Relaxed structures from a DFT study of an adlayer of CO on Al-terminated NiAl(100)

They can include metastable forms and reference structures, such as a clean host or a free molecule. Learned potentials proposed many of the starting structures, and made any amorphous part.

A slab (Al48C8Ni36O8), relaxed in rev-vdW-DF2 with the first 48 atoms held:
100
Lattice="10.3862 0 0 -3.9947 9.5872 0 0 0 27.5" pbc="T T F"
Al 1.997 0.4 6
Al 5.992 1.198 6
Al -0.399 1.997 6
Al 3.595 2.796 6
Al 7.59 3.595 6
Al 1.198 4.394 6
Al 5.193 5.193 6
Al -1.198 5.992 6
Al 2.796 6.791 6
Al 6.791 7.59 6
Al 0.399 8.389 6
Al 4.394 9.188 6
Ni 0 0 7.44
Ni 3.995 0.799 7.44
Ni 7.989 1.598 7.44
Ni 1.598 2.397 7.44
Ni 5.593 3.196 7.44
Ni -0.799 3.995 7.44
Ni 3.196 4.794 7.44
Ni 7.19 5.593 7.44
Ni 0.799 6.392 7.44
Ni 4.794 7.19 7.44
Ni -1.598 7.989 7.44
Ni 2.397 8.788 7.44
Al 1.997 0.4 8.881
Al 5.992 1.198 8.881
Al -0.399 1.997 8.881
Al 3.595 2.796 8.881
Al 7.59 3.595 8.881
Al 1.198 4.394 8.881
Al 5.193 5.193 8.881
Al -1.198 5.992 8.881
Al 2.796 6.791 8.881
Al 6.791 7.59 8.881
Al 0.399 8.389 8.881
Al 4.394 9.188 8.881
Ni 0 0 10.321
Ni 3.995 0.799 10.321
Ni 7.989 1.598 10.321
Ni 1.598 2.397 10.321
Ni 5.593 3.196 10.321
Ni -0.799 3.995 10.321
Ni 3.196 4.794 10.321
Ni 7.19 5.593 10.321
Ni 0.799 6.392 10.321
Ni 4.794 7.19 10.321
Ni -1.598 7.989 10.321
Ni 2.397 8.788 10.321
Al 2.005 0.397 11.718
Al 6.012 1.208 11.724
Al -0.411 2.017 11.74
Al 3.611 2.8 11.715
Al 7.609 3.582 11.748
Al 5.189 5.18 11.735
Al 2.779 6.767 11.734
Al 6.793 7.583 11.748
Al 0.386 8.389 11.72
Al 4.397 9.176 11.733
Al 1.191 4.414 11.75
Al -1.209 6.003 11.753
Ni 0.021 0.028 13.124
Ni 4.026 0.857 13.06
Ni 7.986 1.552 13.139
Ni 1.593 2.36 13.134
Ni -0.768 4.053 13.141
Ni 3.216 4.715 13.107
Ni 7.148 5.537 13.107
Ni 4.756 7.193 13.098
Ni -1.596 8.002 13.118
Ni 2.358 8.744 13.119
Ni 5.657 3.237 13.164
Ni 0.731 6.439 13.209
Al 2.108 0.57 14.672
Al 6.084 1.255 14.661
Al 3.7 2.825 14.685
Al 1.107 4.37 14.694
Al 2.713 6.726 14.659
Al 0.407 8.45 14.684
Al 4.339 8.959 14.684
Al -0.308 1.762 14.838
Al 6.794 7.605 14.796
Al 7.636 3.438 14.911
Al 5.289 5.093 14.966
C 7.465 5.722 15.008
Al -1.008 6.096 15.016
C 4.305 0.773 15.14
C -0.795 3.646 15.143
C -1.79 8.296 15.122
C 8.19 1.199 15.169
C 2.906 4.814 15.15
C 4.929 7.023 15.177
O 3.222 1.474 15.876
O 3.982 4.197 15.923
O 6.844 4.757 15.913
O 3.77 7.637 15.89
O -0.729 7.655 15.948
O 7.23 1.949 15.971
O -0.228 4.716 15.97
C 0.29 1.231 16.804
O 0.334 1.043 17.928

A slab (Al48C8Ni36O8), relaxed in rev-vdW-DF2 with the first 48 atoms held:
100
Lattice="10.3862 0 0 -3.9947 9.5872 0 0 0 27.5" pbc="T T F"
Al 1.997 0.4 6
Al 5.992 1.198 6
Al -0.399 1.997 6
Al 3.595 2.796 6
Al 7.59 3.595 6
Al 1.198 4.394 6
Al 5.193 5.193 6
Al -1.198 5.992 6
Al 2.796 6.791 6
Al 6.791 7.59 6
Al 0.399 8.389 6
Al 4.394 9.188 6
Ni 0 0 7.44
Ni 3.995 0.799 7.44
Ni 7.989 1.598 7.44
Ni 1.598 2.397 7.44
Ni 5.593 3.196 7.44
Ni -0.799 3.995 7.44
Ni 3.196 4.794 7.44
Ni 7.19 5.593 7.44
Ni 0.799 6.392 7.44
Ni 4.794 7.19 7.44
Ni -1.598 7.989 7.44
Ni 2.397 8.788 7.44
Al 1.997 0.4 8.881
Al 5.992 1.198 8.881
Al -0.399 1.997 8.881
Al 3.595 2.796 8.881
Al 7.59 3.595 8.881
Al 1.198 4.394 8.881
Al 5.193 5.193 8.881
Al -1.198 5.992 8.881
Al 2.796 6.791 8.881
Al 6.791 7.59 8.881
Al 0.399 8.389 8.881
Al 4.394 9.188 8.881
Ni 0 0 10.321
Ni 3.995 0.799 10.321
Ni 7.989 1.598 10.321
Ni 1.598 2.397 10.321
Ni 5.593 3.196 10.321
Ni -0.799 3.995 10.321
Ni 3.196 4.794 10.321
Ni 7.19 5.593 10.321
Ni 0.799 6.392 10.321
Ni 4.794 7.19 10.321
Ni -1.598 7.989 10.321
Ni 2.397 8.788 10.321
Al 2.005 0.397 11.718
Al 6.012 1.208 11.724
Al -0.41 2.017 11.74
Al 3.611 2.8 11.715
Al 7.609 3.582 11.748
Al 5.188 5.179 11.735
Al 2.779 6.767 11.734
Al 6.793 7.584 11.748
Al 0.386 8.389 11.72
Al 4.397 9.176 11.733
Al 1.191 4.414 11.75
Al -1.209 6.003 11.753
Ni 0.021 0.029 13.124
Ni 4.026 0.857 13.06
Ni 7.987 1.554 13.138
Ni 1.593 2.36 13.134
Ni -0.768 4.053 13.142
Ni 3.216 4.714 13.107
Ni 7.148 5.537 13.107
Ni 4.756 7.193 13.098
Ni -1.596 8.002 13.117
Ni 2.358 8.744 13.119
Ni 5.657 3.237 13.164
Ni 0.731 6.438 13.208
Al 2.108 0.57 14.672
Al 6.085 1.254 14.661
Al 3.702 2.824 14.685
Al 1.107 4.37 14.695
Al 2.713 6.726 14.658
Al 0.407 8.45 14.684
Al 4.337 8.958 14.683
Al -0.308 1.762 14.84
Al 6.793 7.605 14.795
Al 7.638 3.437 14.912
Al 5.289 5.093 14.966
C 7.465 5.722 15.008
Al -1.008 6.096 15.016
C 4.306 0.773 15.139
C -0.793 3.646 15.144
C 2.907 4.814 15.15
C -1.79 8.297 15.121
C 8.191 1.198 15.169
C 4.929 7.022 15.177
O 3.223 1.474 15.875
O 3.983 4.197 15.923
O 6.844 4.756 15.913
O 3.769 7.636 15.889
O -0.729 7.655 15.947
O 7.23 1.949 15.971
O -0.227 4.716 15.971
C 0.284 1.206 16.801
O 0.325 0.987 17.92

A slab (Al48C8Ni36O8), relaxed in rev-vdW-DF2 with the first 48 atoms held:
100
Lattice="10.3862 0 0 -3.9947 9.5872 0 0 0 27.5" pbc="T T F"
Al 1.997 0.4 6
Al 5.992 1.198 6
Al -0.399 1.997 6
Al 3.595 2.796 6
Al 7.59 3.595 6
Al 1.198 4.394 6
Al 5.193 5.193 6
Al -1.198 5.992 6
Al 2.796 6.791 6
Al 6.791 7.59 6
Al 0.399 8.389 6
Al 4.394 9.188 6
Ni 0 0 7.44
Ni 3.995 0.799 7.44
Ni 7.989 1.598 7.44
Ni 1.598 2.397 7.44
Ni 5.593 3.196 7.44
Ni -0.799 3.995 7.44
Ni 3.196 4.794 7.44
Ni 7.19 5.593 7.44
Ni 0.799 6.392 7.44
Ni 4.794 7.19 7.44
Ni -1.598 7.989 7.44
Ni 2.397 8.788 7.44
Al 1.997 0.4 8.881
Al 5.992 1.198 8.881
Al -0.399 1.997 8.881
Al 3.595 2.796 8.881
Al 7.59 3.595 8.881
Al 1.198 4.394 8.881
Al 5.193 5.193 8.881
Al -1.198 5.992 8.881
Al 2.796 6.791 8.881
Al 6.791 7.59 8.881
Al 0.399 8.389 8.881
Al 4.394 9.188 8.881
Ni 0 0 10.321
Ni 3.995 0.799 10.321
Ni 7.989 1.598 10.321
Ni 1.598 2.397 10.321
Ni 5.593 3.196 10.321
Ni -0.799 3.995 10.321
Ni 3.196 4.794 10.321
Ni 7.19 5.593 10.321
Ni 0.799 6.392 10.321
Ni 4.794 7.19 10.321
Ni -1.598 7.989 10.321
Ni 2.397 8.788 10.321
Al 5.979 1.183 11.734
Al -0.4 2.015 11.727
Al 7.592 3.597 11.686
Al 1.208 4.403 11.74
Al 5.209 5.186 11.729
Al -1.197 6.014 11.715
Al 0.399 8.393 11.726
Al 1.987 0.403 11.755
Al 3.597 2.79 11.756
Al 2.798 6.792 11.757
Al 6.803 7.598 11.756
Al 4.373 9.164 11.764
Ni 10.326 0.056 13.082
Ni 8.009 1.591 13.137
Ni 1.586 2.416 13.118
Ni 5.651 3.212 13.11
Ni -0.833 4.054 13.095
Ni 3.205 4.816 13.106
Ni 7.194 5.589 13.146
Ni 4.854 7.113 13.118
Ni -1.536 8.003 13.126
Ni 3.921 0.801 13.182
Ni 0.812 6.388 13.199
Ni 2.337 8.734 13.165
Al 7.654 3.588 14.511
Al 5.954 1.169 14.57
Al -0.501 2 14.724
Al 1.279 4.565 14.709
Al -1.163 5.851 14.662
Al 0.394 8.393 14.729
Al 3.654 2.734 14.808
Al 6.809 7.588 14.775
Al 4.373 9.265 14.848
Al 2.127 0.453 15.019
Al 5.415 5.146 14.967
Al 2.738 6.876 14.985
C -3.749 9.533 15.041
C 1.247 2.701 15.124
C 5.633 2.944 15.144
C 3.519 4.678 15.072
C 4.613 7.34 15.083
C -1.625 7.68 15.128
C 2.422 9.048 15.229
O 9.589 0.585 15.898
O 2.307 2.053 15.919
O 6.449 3.864 15.924
O 2.516 5.307 15.913
O 5.646 6.701 15.921
O -0.972 8.709 15.95
O 1.716 8.029 16.005
C -0.837 5.128 16.574
O -0.771 4.949 17.705

A slab (Al48C10Ni36O10), relaxed in rev-vdW-DF2 with the first 48 atoms held:
104
Lattice="10.3862 0 0 -3.9947 9.5872 0 0 0 27.5" pbc="T T F"
Al 1.997 0.4 6
Al 5.992 1.198 6
Al -0.399 1.997 6
Al 3.595 2.796 6
Al 7.59 3.595 6
Al 1.198 4.394 6
Al 5.193 5.193 6
Al -1.198 5.992 6
Al 2.796 6.791 6
Al 6.791 7.59 6
Al 0.399 8.389 6
Al 4.394 9.188 6
Ni 0 0 7.44
Ni 3.995 0.799 7.44
Ni 7.989 1.598 7.44
Ni 1.598 2.397 7.44
Ni 5.593 3.196 7.44
Ni -0.799 3.995 7.44
Ni 3.196 4.794 7.44
Ni 7.19 5.593 7.44
Ni 0.799 6.392 7.44
Ni 4.794 7.19 7.44
Ni -1.598 7.989 7.44
Ni 2.397 8.788 7.44
Al 1.997 0.4 8.881
Al 5.992 1.198 8.881
Al -0.399 1.997 8.881
Al 3.595 2.796 8.881
Al 7.59 3.595 8.881
Al 1.198 4.394 8.881
Al 5.193 5.193 8.881
Al -1.198 5.992 8.881
Al 2.796 6.791 8.881
Al 6.791 7.59 8.881
Al 0.399 8.389 8.881
Al 4.394 9.188 8.881
Ni 0 0 10.321
Ni 3.995 0.799 10.321
Ni 7.989 1.598 10.321
Ni 1.598 2.397 10.321
Ni 5.593 3.196 10.321
Ni -0.799 3.995 10.321
Ni 3.196 4.794 10.321
Ni 7.19 5.593 10.321
Ni 0.799 6.392 10.321
Ni 4.794 7.19 10.321
Ni -1.598 7.989 10.321
Ni 2.397 8.788 10.321
Al 1.992 0.401 11.729
Al 5.989 1.175 11.733
Al -0.383 2.02 11.733
Al 7.611 3.617 11.724
Al 1.19 4.379 11.732
Al 5.188 5.195 11.729
Al -1.201 5.969 11.733
Al 2.813 6.813 11.733
Al 0.421 8.411 11.724
Al 4.386 9.172 11.732
Al 3.577 2.789 11.754
Al 6.772 7.583 11.754
Ni 5.634 3.179 13.046
Ni -1.556 7.973 13.046
Ni 10.364 0.035 13.062
Ni 8.012 1.619 13.075
Ni 3.174 4.828 13.062
Ni 0.822 6.413 13.075
Ni 3.954 0.791 13.189
Ni 1.565 2.344 13.245
Ni -0.761 4.017 13.209
Ni 7.15 5.585 13.189
Ni 4.761 7.137 13.245
Ni 2.435 8.81 13.209
Al 1.913 0.256 14.671
Al 6.078 1.131 14.704
Al 7.53 3.678 14.693
Al 1.146 4.499 14.667
Al 5.109 5.05 14.671
Al -1.112 5.925 14.704
Al 0.34 8.471 14.693
Al 4.341 9.293 14.666
Al 3.531 2.643 14.785
Al 6.727 7.437 14.785
Al -0.221 2.069 14.947
Al 2.975 6.863 14.947
C 5.468 2.918 15.041
C -1.723 7.711 15.041
C 8.236 1.919 15.102
C 3.012 4.511 15.053
C 1.046 6.713 15.102
C 6.208 9.304 15.053
O 0.572 0.682 15.901
O 7.513 0.877 15.89
O 6.11 4.001 15.861
O 3.767 5.476 15.901
O 0.323 5.671 15.89
O -1.08 8.795 15.861
C 3.258 2.208 16.842
C 6.454 7.002 16.842
C -0.198 3.063 16.934
C 2.999 7.856 16.934
O 3.304 2.332 17.975
O -0.523 3.345 17.989
O 6.501 7.126 17.976
O 2.675 8.139 17.989

A slab (Al48C10Ni36O10), relaxed in rev-vdW-DF2 with the first 48 atoms held:
104
Lattice="10.3862 0 0 -3.9947 9.5872 0 0 0 27.5" pbc="T T F"
Al 1.997 0.4 6
Al 5.992 1.198 6
Al -0.399 1.997 6
Al 3.595 2.796 6
Al 7.59 3.595 6
Al 1.198 4.394 6
Al 5.193 5.193 6
Al -1.198 5.992 6
Al 2.796 6.791 6
Al 6.791 7.59 6
Al 0.399 8.389 6
Al 4.394 9.188 6
Ni 0 0 7.44
Ni 3.995 0.799 7.44
Ni 7.989 1.598 7.44
Ni 1.598 2.397 7.44
Ni 5.593 3.196 7.44
Ni -0.799 3.995 7.44
Ni 3.196 4.794 7.44
Ni 7.19 5.593 7.44
Ni 0.799 6.392 7.44
Ni 4.794 7.19 7.44
Ni -1.598 7.989 7.44
Ni 2.397 8.788 7.44
Al 1.997 0.4 8.881
Al 5.992 1.198 8.881
Al -0.399 1.997 8.881
Al 3.595 2.796 8.881
Al 7.59 3.595 8.881
Al 1.198 4.394 8.881
Al 5.193 5.193 8.881
Al -1.198 5.992 8.881
Al 2.796 6.791 8.881
Al 6.791 7.59 8.881
Al 0.399 8.389 8.881
Al 4.394 9.188 8.881
Ni 0 0 10.321
Ni 3.995 0.799 10.321
Ni 7.989 1.598 10.321
Ni 1.598 2.397 10.321
Ni 5.593 3.196 10.321
Ni -0.799 3.995 10.321
Ni 3.196 4.794 10.321
Ni 7.19 5.593 10.321
Ni 0.799 6.392 10.321
Ni 4.794 7.19 10.321
Ni -1.598 7.989 10.321
Ni 2.397 8.788 10.321
Al 1.998 0.396 11.721
Al 5.997 1.197 11.731
Al -0.404 1.999 11.731
Al 3.595 2.8 11.721
Al 7.596 3.592 11.718
Al 1.197 4.394 11.718
Al 5.193 5.196 11.717
Al -1.197 5.984 11.724
Al 2.795 6.8 11.724
Al 6.791 7.587 11.717
Al 0.401 8.389 11.718
Al 4.389 9.191 11.718
Ni 0.003 0.002 13.144
Ni 3.996 0.805 13.136
Ni 1.597 2.391 13.136
Ni 5.589 3.194 13.144
Ni 7.989 1.598 13.194
Ni -0.805 3.98 13.225
Ni 3.193 4.81 13.201
Ni 7.193 5.599 13.227
Ni 0.799 6.392 13.222
Ni 4.791 7.184 13.227
Ni -1.595 7.973 13.201
Ni 2.403 8.803 13.226
Al 7.574 3.564 14.542
Al 1.207 4.35 14.54
Al 5.19 5.157 14.535
Al 6.794 7.625 14.535
Al 0.391 8.433 14.54
Al 4.411 9.219 14.542
Al 1.999 0.427 14.599
Al 5.95 1.231 14.645
Al -0.357 1.965 14.645
Al 3.593 2.769 14.6
Al -1.192 5.986 14.552
Al 2.79 6.797 14.552
C 0.887 1.154 16.261
C 4.709 2.038 16.261
C 7.6 3.232 16.497
C 1.515 4.134 16.486
C 5.086 5.103 16.51
C -1.081 5.832 16.521
C 2.681 6.951 16.521
C 6.895 7.675 16.51
C 0.083 8.648 16.487
C 4.386 9.553 16.497
O 0.904 1.146 17.444
O 4.692 2.047 17.444
O 8.388 0.115 17.64
O 7.593 3.083 17.64
O 1.647 4.041 17.628
O -0.051 8.74 17.628
O 5.032 5.055 17.66
O -1.032 5.766 17.672
O 2.632 7.017 17.672
O 6.947 7.722 17.661

A slab (Al48C10Ni36O10), relaxed in rev-vdW-DF2 with the first 48 atoms held:
104
Lattice="10.3862 0 0 -3.9947 9.5872 0 0 0 27.5" pbc="T T F"
Al 1.997 0.4 6
Al 5.992 1.198 6
Al -0.399 1.997 6
Al 3.595 2.796 6
Al 7.59 3.595 6
Al 1.198 4.394 6
Al 5.193 5.193 6
Al -1.198 5.992 6
Al 2.796 6.791 6
Al 6.791 7.59 6
Al 0.399 8.389 6
Al 4.394 9.188 6
Ni 0 0 7.44
Ni 3.995 0.799 7.44
Ni 7.989 1.598 7.44
Ni 1.598 2.397 7.44
Ni 5.593 3.196 7.44
Ni -0.799 3.995 7.44
Ni 3.196 4.794 7.44
Ni 7.19 5.593 7.44
Ni 0.799 6.392 7.44
Ni 4.794 7.19 7.44
Ni -1.598 7.989 7.44
Ni 2.397 8.788 7.44
Al 1.997 0.4 8.881
Al 5.992 1.198 8.881
Al -0.399 1.997 8.881
Al 3.595 2.796 8.881
Al 7.59 3.595 8.881
Al 1.198 4.394 8.881
Al 5.193 5.193 8.881
Al -1.198 5.992 8.881
Al 2.796 6.791 8.881
Al 6.791 7.59 8.881
Al 0.399 8.389 8.881
Al 4.394 9.188 8.881
Ni 0 0 10.321
Ni 3.995 0.799 10.321
Ni 7.989 1.598 10.321
Ni 1.598 2.397 10.321
Ni 5.593 3.196 10.321
Ni -0.799 3.995 10.321
Ni 3.196 4.794 10.321
Ni 7.19 5.593 10.321
Ni 0.799 6.392 10.321
Ni 4.794 7.19 10.321
Ni -1.598 7.989 10.321
Ni 2.397 8.788 10.321
Al 1.994 0.405 11.739
Al 5.976 1.182 11.735
Al -0.374 2.027 11.746
Al 3.57 2.767 11.746
Al 7.606 3.612 11.735
Al 1.202 4.388 11.739
Al 5.2 5.199 11.716
Al -1.204 5.961 11.732
Al 2.807 6.793 11.736
Al 6.78 7.588 11.736
Al 0.405 8.42 11.732
Al 4.388 9.182 11.716
Ni -0.009 0.039 13.057
Ni 7.994 1.609 13.063
Ni 5.588 3.185 13.063
Ni 3.205 4.754 13.057
Ni 0.789 6.432 13.065
Ni -1.588 7.949 13.065
Ni 3.931 0.784 13.226
Ni -0.735 4.01 13.227
Ni 7.152 5.579 13.177
Ni 4.794 7.19 13.185
Ni 2.436 8.801 13.177
Ni 1.598 2.397 13.29
Al 5.244 5.083 14.646
Al 4.343 9.298 14.646
Al 1.874 0.273 14.68
Al 6.059 1.133 14.692
Al 7.523 3.661 14.692
Al 1.322 4.521 14.68
Al -1.072 5.883 14.729
Al 0.273 8.498 14.729
Al 2.913 6.926 14.795
Al 6.675 7.455 14.794
Al -0.27 2.122 14.939
Al 3.465 2.672 14.939
C 3.377 5.044 15.049
C 6.21 9.336 15.049
C 8.188 1.888 15.084
C 5.394 2.906 15.084
C 0.98 6.749 15.066
C -1.779 7.632 15.066
O 0.53 0.744 15.901
O 7.479 0.833 15.883
O 2.666 4.049 15.901
O 6.103 3.96 15.883
O 0.393 5.631 15.866
O -1.192 8.75 15.866
C 6.432 6.968 16.836
C 3.161 7.418 16.835
C 3.471 1.695 16.943
C -0.275 3.098 16.943
O 3.811 1.45 18.001
O -0.615 3.343 18.001
O 6.537 7.018 17.973
O 3.06 7.375 17.972

A slab (Al48C10Ni36O10), relaxed in rev-vdW-DF2 with the first 48 atoms held:
104
Lattice="10.3862 0 0 -3.9947 9.5872 0 0 0 27.5" pbc="T T F"
Al 1.997 0.4 6
Al 5.992 1.198 6
Al -0.399 1.997 6
Al 3.595 2.796 6
Al 7.59 3.595 6
Al 1.198 4.394 6
Al 5.193 5.193 6
Al -1.198 5.992 6
Al 2.796 6.791 6
Al 6.791 7.59 6
Al 0.399 8.389 6
Al 4.394 9.188 6
Ni 0 0 7.44
Ni 3.995 0.799 7.44
Ni 7.989 1.598 7.44
Ni 1.598 2.397 7.44
Ni 5.593 3.196 7.44
Ni -0.799 3.995 7.44
Ni 3.196 4.794 7.44
Ni 7.19 5.593 7.44
Ni 0.799 6.392 7.44
Ni 4.794 7.19 7.44
Ni -1.598 7.989 7.44
Ni 2.397 8.788 7.44
Al 1.997 0.4 8.881
Al 5.992 1.198 8.881
Al -0.399 1.997 8.881
Al 3.595 2.796 8.881
Al 7.59 3.595 8.881
Al 1.198 4.394 8.881
Al 5.193 5.193 8.881
Al -1.198 5.992 8.881
Al 2.796 6.791 8.881
Al 6.791 7.59 8.881
Al 0.399 8.389 8.881
Al 4.394 9.188 8.881
Ni 0 0 10.321
Ni 3.995 0.799 10.321
Ni 7.989 1.598 10.321
Ni 1.598 2.397 10.321
Ni 5.593 3.196 10.321
Ni -0.799 3.995 10.321
Ni 3.196 4.794 10.321
Ni 7.19 5.593 10.321
Ni 0.799 6.392 10.321
Ni 4.794 7.19 10.321
Ni -1.598 7.989 10.321
Ni 2.397 8.788 10.321
Al 5.974 1.202 11.735
Al -0.37 2.021 11.739
Al 7.602 3.606 11.738
Al 1.204 4.386 11.74
Al 5.197 5.197 11.702
Al -1.209 5.959 11.727
Al 2.8 6.801 11.731
Al 6.801 7.595 11.733
Al 0.399 8.423 11.733
Al 4.378 9.182 11.717
Al 1.998 0.397 11.758
Al 3.568 2.754 11.761
Ni 10.352 0.038 13.062
Ni 8.011 1.607 13.072
Ni 5.575 3.213 13.07
Ni 3.21 4.761 13.066
Ni 0.769 6.431 13.059
Ni 4.826 7.182 13.133
Ni -1.568 7.935 13.084
Ni -0.747 3.998 13.211
Ni 7.14 5.577 13.168
Ni 2.396 8.855 13.172
Ni 3.95 0.738 13.289
Ni 1.601 2.393 13.292
Al 2.858 6.886 14.602
Al 1.872 0.241 14.675
Al 6.083 1.201 14.663
Al 7.513 3.688 14.707
Al 1.299 4.49 14.67
Al 5.225 5.106 14.654
Al -1.091 5.882 14.707
Al 4.293 9.251 14.685
Al 6.647 7.451 14.784
Al -0.276 2.103 14.915
Al 3.458 2.659 14.948
C 0.943 6.741 15.032
Al 0.368 8.585 14.959
C 6.174 9.334 15.036
C 8.181 1.915 15.093
C 5.378 2.945 15.106
C 3.361 5.074 15.083
C -1.817 7.615 15.074
O 0.388 5.631 15.845
O 0.514 0.724 15.886
O 7.477 0.861 15.885
O 6.09 3.997 15.897
O 2.656 4.07 15.893
O -1.241 8.709 15.896
C 6.239 6.995 16.812
C -0.272 3.087 16.925
C 1.357 8.809 16.892
C 3.329 1.775 16.984
O 1.787 8.534 17.912
O -0.617 3.319 17.985
O 6.229 7.06 17.952
O 3.547 1.604 18.088

A slab (Al48C12Ni36O12), relaxed in rev-vdW-DF2 with the first 48 atoms held:
108
Lattice="10.3862 0 0 -3.9947 9.5872 0 0 0 27.5" pbc="T T F"
Al 1.997 0.4 6
Al 5.992 1.198 6
Al -0.399 1.997 6
Al 3.595 2.796 6
Al 7.59 3.595 6
Al 1.198 4.394 6
Al 5.193 5.193 6
Al -1.198 5.992 6
Al 2.796 6.791 6
Al 6.791 7.59 6
Al 0.399 8.389 6
Al 4.394 9.188 6
Ni 0 0 7.44
Ni 3.995 0.799 7.44
Ni 7.989 1.598 7.44
Ni 1.598 2.397 7.44
Ni 5.593 3.196 7.44
Ni -0.799 3.995 7.44
Ni 3.196 4.794 7.44
Ni 7.19 5.593 7.44
Ni 0.799 6.392 7.44
Ni 4.794 7.19 7.44
Ni -1.598 7.989 7.44
Ni 2.397 8.788 7.44
Al 1.997 0.4 8.881
Al 5.992 1.198 8.881
Al -0.399 1.997 8.881
Al 3.595 2.796 8.881
Al 7.59 3.595 8.881
Al 1.198 4.394 8.881
Al 5.193 5.193 8.881
Al -1.198 5.992 8.881
Al 2.796 6.791 8.881
Al 6.791 7.59 8.881
Al 0.399 8.389 8.881
Al 4.394 9.188 8.881
Ni 0 0 10.321
Ni 3.995 0.799 10.321
Ni 7.989 1.598 10.321
Ni 1.598 2.397 10.321
Ni 5.593 3.196 10.321
Ni -0.799 3.995 10.321
Ni 3.196 4.794 10.321
Ni 7.19 5.593 10.321
Ni 0.799 6.392 10.321
Ni 4.794 7.19 10.321
Ni -1.598 7.989 10.321
Ni 2.397 8.788 10.321
Al 1.999 0.398 11.708
Al 5.989 1.198 11.709
Al -0.397 1.997 11.709
Al 3.594 2.798 11.708
Al 7.59 3.593 11.709
Al 1.197 4.396 11.709
Al 5.194 5.192 11.708
Al -1.201 5.991 11.709
Al 2.799 6.791 11.709
Al 6.789 7.591 11.708
Al 0.4 8.386 11.709
Al 4.393 9.189 11.709
Ni 0.001 0.001 13.202
Ni 3.993 0.797 13.197
Ni 7.989 1.597 13.195
Ni 1.598 2.398 13.199
Ni 5.591 3.193 13.203
Ni -0.8 3.994 13.205
Ni 3.196 4.795 13.202
Ni 7.189 5.59 13.197
Ni 0.798 6.39 13.195
Ni 4.794 7.192 13.199
Ni -1.6 7.987 13.203
Ni 2.396 8.787 13.205
Al 2 0.398 14.548
Al 5.989 1.199 14.549
Al -0.398 1.995 14.549
Al 3.592 2.796 14.548
Al 7.591 3.591 14.549
Al 1.196 4.397 14.549
Al 5.196 5.192 14.548
Al -1.202 5.992 14.549
Al 2.798 6.789 14.549
Al 6.787 7.59 14.548
Al 0.401 8.385 14.549
Al 4.392 9.19 14.549
C 2.224 0.263 16.503
C 5.703 1.241 16.501
C -0.133 1.927 16.503
C 3.382 2.955 16.503
C 7.742 3.345 16.5
C 1.024 4.616 16.502
C 5.42 5.056 16.503
C -1.487 6.035 16.501
C 3.063 6.721 16.503
C 6.578 7.748 16.503
C 0.551 8.139 16.5
C 4.22 9.41 16.502
O 2.293 0.223 17.656
O 5.615 1.249 17.653
O -0.052 1.909 17.655
O 3.317 2.999 17.656
O 7.783 3.265 17.652
O 0.976 4.688 17.654
O 5.489 5.017 17.656
O -1.576 6.043 17.653
O 3.144 6.703 17.655
O 6.513 7.793 17.656
O 0.592 8.058 17.652
O 4.171 9.481 17.654

A slab (Al48C12Ni36O12), relaxed in rev-vdW-DF2 with the first 48 atoms held:
108
Lattice="10.3862 0 0 -3.9947 9.5872 0 0 0 27.5" pbc="T T F"
Al 1.997 0.4 6
Al 5.992 1.198 6
Al -0.399 1.997 6
Al 3.595 2.796 6
Al 7.59 3.595 6
Al 1.198 4.394 6
Al 5.193 5.193 6
Al -1.198 5.992 6
Al 2.796 6.791 6
Al 6.791 7.59 6
Al 0.399 8.389 6
Al 4.394 9.188 6
Ni 0 0 7.44
Ni 3.995 0.799 7.44
Ni 7.989 1.598 7.44
Ni 1.598 2.397 7.44
Ni 5.593 3.196 7.44
Ni -0.799 3.995 7.44
Ni 3.196 4.794 7.44
Ni 7.19 5.593 7.44
Ni 0.799 6.392 7.44
Ni 4.794 7.19 7.44
Ni -1.598 7.989 7.44
Ni 2.397 8.788 7.44
Al 1.997 0.4 8.881
Al 5.992 1.198 8.881
Al -0.399 1.997 8.881
Al 3.595 2.796 8.881
Al 7.59 3.595 8.881
Al 1.198 4.394 8.881
Al 5.193 5.193 8.881
Al -1.198 5.992 8.881
Al 2.796 6.791 8.881
Al 6.791 7.59 8.881
Al 0.399 8.389 8.881
Al 4.394 9.188 8.881
Ni 0 0 10.321
Ni 3.995 0.799 10.321
Ni 7.989 1.598 10.321
Ni 1.598 2.397 10.321
Ni 5.593 3.196 10.321
Ni -0.799 3.995 10.321
Ni 3.196 4.794 10.321
Ni 7.19 5.593 10.321
Ni 0.799 6.392 10.321
Ni 4.794 7.19 10.321
Ni -1.598 7.989 10.321
Ni 2.397 8.788 10.321
Al 1.999 0.399 11.709
Al 5.99 1.2 11.709
Al -0.398 1.996 11.709
Al 3.594 2.798 11.709
Al 7.592 3.594 11.709
Al 1.196 4.395 11.709
Al 5.195 5.192 11.709
Al -1.2 5.994 11.709
Al 2.798 6.79 11.709
Al 6.789 7.591 11.709
Al 0.401 8.388 11.709
Al 4.392 9.188 11.709
Ni 0 0 13.199
Ni 3.995 0.8 13.2
Ni 7.989 1.598 13.202
Ni 1.598 2.397 13.202
Ni 5.593 3.197 13.201
Ni -0.799 3.994 13.199
Ni 3.195 4.794 13.199
Ni 7.191 5.594 13.2
Ni 0.798 6.392 13.202
Ni 4.793 7.19 13.202
Ni -1.597 7.99 13.201
Ni 2.397 8.788 13.199
Al 2 0.398 14.549
Al 5.989 1.2 14.549
Al -0.397 1.995 14.549
Al 3.593 2.799 14.549
Al 7.593 3.595 14.549
Al 1.195 4.396 14.549
Al 5.196 5.192 14.549
Al -1.201 5.994 14.549
Al 2.798 6.789 14.549
Al 6.789 7.593 14.549
Al 0.403 8.388 14.549
Al 4.391 9.189 14.549
C 2.243 0.274 16.503
C 5.772 1.366 16.503
C -0.195 1.81 16.503
C 3.382 2.975 16.503
C 7.827 3.457 16.503
C 0.945 4.512 16.503
C 5.438 5.067 16.503
C -1.418 6.16 16.503
C 3.001 6.604 16.503
C 6.577 7.768 16.503
C 0.636 8.25 16.503
C 4.141 9.306 16.503
O 2.315 0.237 17.656
O 5.707 1.415 17.656
O -0.135 1.753 17.655
O 3.32 3.03 17.655
O 7.899 3.418 17.656
O 0.869 4.546 17.655
O 5.511 5.03 17.656
O -1.484 6.209 17.656
O 3.06 6.547 17.655
O 6.516 7.824 17.655
O 0.708 8.211 17.656
O 4.065 9.339 17.655
